compound  system  functional  remark  E_bind vs. free atom (> 0 if bound) [eV]
a single Bi adatom on Si(100)-(2×1), with one H on each dimer atom  unreacted with the surface  DFT-PBEsol  the same calculation in r2SCAN+rVV10 missed its lab check; rests on an intact structure that is metastable against reacting with the surface  0.43